DFT results

* Ca$_5$Sr$_6$Ba in C2/m, monoclinic: DFT (r2SCAN) density 2.31 g/cm³
* TaBaH$_7$ in P2$_1$, monoclinic: DFT (r2SCAN) density 5.60 g/cm³
* Sn$_4$ZnPt$_3$Sr$_2$ in P-4m2, tetragonal: DFT (r2SCAN) density 9.28 g/cm³
* InAg$_3$Ba in I4mm, tetragonal: DFT (r2SCAN) density 7.30 g/cm³
* CaAgC$_2$O$_6$ in C2/c, monoclinic: DFT (r2SCAN) density 3.62 g/cm³
* CeKSe$_4$ in P4/nbm, tetragonal: r2SCAN+rVV10 density 4.91 g/cm³
* Al$_4$Pt$_4$Ba$_3$ in Cmcm, orthorhombic: DFT (r2SCAN) density 8.21 g/cm³
* Sc3AgN in I4/mcm: DFT (r2SCAN) density 4.97 g/cm³